First-principles data

SOGGA run on hexagonal Zr3IrCuNiAl3 in P-6, #174 finished: density of states N(E) averaged over approximately EF ± 0.2 eV = 0.344 states/eV per atom
LDA run on orthorhombic BaSc2Zn2 in Cmmm, #65 finished: density of states N(E) averaged over approximately EF ± 0.2 eV = 1.473 states/eV per atom
r²SCAN-L run on monoclinic ordered Sn0.375Si0.125Ge0.5 in Cm, #8, at a pressure of 2 GPa finished: density of states N(E) averaged over approximately EF ± 0.2 eV = 0.073 states/eV per atom
HSE12s run on tetragonal LaRu2GeSi in I4mm, #107 finished: density of states N(E) averaged over approximately EF ± 0.2 eV = 0.335 states/eV per atom